Computed values

Zr3TiO4S4 (R3)
functional: HSE06
theoretical minimum direct band gap: 3.13 eV
theoretical band gap including spin-orbit coupling: 2.82 eV

TlPd2Se3 (P-3m1)
functional: r²SCAN+rVV10
cell volume per atom: 23 Å³ per atom

GaO (I4/mmm)
functional: DD-r²SCANH with spin-orbit coupling
theoretical VBM–CBM gap: 3.8 eV

SrThV2O8 (P21/c)
functional: r²SCAN+U
ΔHf: -3.1 eV/atom

Cu6TaNbTe8 (F-43m), temperature: 900, bands: hse06, carriers: electrons, doping: 19
functional: r²SCAN's bands fitted to HSE06's (with spin-orbit coupling)
band gap used in the calculation (HSE06 with spin-orbit coupling): 1.55 eV

thallium yttrium oxide (Tl3YO6) (Ia-3, cubic), temperature: 300, grain: 50
functional: Boltzmann equation in PET-MAD, on a structure that the potential relaxed and DFT didn't
off-diagonal fraction κOD/κL at 300 K (phonon Boltzmann transport, MLFF): 17.86 %
fraction of the scattering of heat-carrying phonons arising from four-phonon (4ph) processes at 300 K in a Boltzmann transport calculation with a machine learning interatomic potential (MLIP): 5.0 %
phonon MFP at 50% of cumulative κL at 300 K from the Boltzmann transport equation with an MLIP: 60.5 nm
a-axis lattice thermal conductivity at 300 K (BTE, machine-learned potential): 3.80 W/(m K)
lattice thermal conductivity κb at 300 K from BTE calculations with an ML potential: 3.80 W/(m K)
lattice thermal conductivity κL in the c direction at 300 K from the phonon BTE with a machine learning interatomic potential: 3.80 W/(m K)

C20H56Br (Pm, monoclinic), wavelength: 633, thickness: 10
functional: r2SCAN
reflectance contrast between polarisations at 633 nm: 74 points

Sc2SnTe (R-3m)
functional: r²SCAN+rVV10
shear elastic modulus: 35 GPa
modulus of elasticity in tension: 90 GPa

zinc antimonide (ZnSb2) (Pna2_1, orthorhombic)
functional: r²SCAN's bands fitted to HSE06's (with spin-orbit coupling)
band gap used in the calculation (HSE06 with spin-orbit coupling): 1.15 eV

Cs2Si2Te5 (P2_13, cubic), temperature: 300
functional: r²SCAN+rVV10
r2SCAN BTE lattice thermal conductivity along c at 300 K: 0.20 W/(m K)

magnesium mercury selenide (MgHgSe2) (I-42d, tetragonal), temperature: 300
functional: Boltzmann equation in the hybrid HSE06
Tr(κph)/3 at 300 K at the HSE06 level: 1.26 W/(m K)
lattice thermal conductivity along the least conductive direction at 300 K (BTE, HSE06): 1.23 W/(m K)
highest-to-lowest directional ratio of lattice thermal conductivity κl at 300 K obtained by solving the BTE with HSE06: 1.08
mean ratio of phonon linewidth to phonon frequency at 300 K from the Boltzmann equation with HSE06 force constants: 3.83 %
coherence fraction κC/κL at 300 K (HSE06, BTE): 7.70 %

Li3Ti8Co3Ni6Sn8 (R3m, rhombohedral), temperature: 600, bands: hse06, doping: 21
functional: Boltzmann transport at a constant relaxation time (r²SCAN's bands fitted to HSE06's, with spin-orbit coupling)
n-type Seebeck coefficient S (CRTA, n = 10²¹ cm⁻³, T = 600 K): -160 uV/K
conductivity mass for n-type doping of 10²¹ cm⁻³ at 600 K: 1.83 m_e
Fermi surface complexity factor at an electron concentration of 10²¹ cm⁻³ and 600 K: 2.5
n-type PF_max (600 K, τ = 10 fs): 39.6 μW/(cm K²)
doping-optimised n-type power factor along the most favourable axis at 600 K for a 10 fs scattering time: 50.3 μW/(cm K²)
best-to-worst-axis S²σ ratio at 600 K, at the electron concentration that maximises the best-axis S²σ: 1.5

Ni2MnS3 (P63/mmc)
functional: r2SCAN
ΔHf: -0.7 eV/atom

LuCu6Ta7O22 (P-1)
functional: r²SCAN+U
net magnetic moment μ: 0.0 Bohr magnetons per atom

HgZnSi2As4 (I-4, tetragonal)
functional: HSEsol
cell volume per atom: 22 Å³ per atom

WC-type molybdenum mononitride
functional: r2SCAN
volumetric mass density: 9.02 g/cc
E_compound − E_competing phases: 137 meV/atom
density of states at the Fermi level: 0.53 per eV per atom
measured: MoN (hexagonal): density 9.2 g/cm³ (298 K)